wurtzite GaN (space group P63mc), Ca on Ga's site next to Si on Ga's site, charge +1, spin 1/2, about C1 symmetry, nucleus: Ga with 4 N at 1.94 to 1.95 Å, 3.38 Å from the atom with the most spin by r2SCAN on HSE06 geometries (remark: the isotropic part lacks core polarization; in a test radical the isotropic part was over 25% off the all-electron value) -> gallium-69 contact hyperfine constant -16.8 MHz, anisotropic part (A∥ − a_iso)/2 of the ⁶⁹Ga hyperfine interaction 0.58 MHz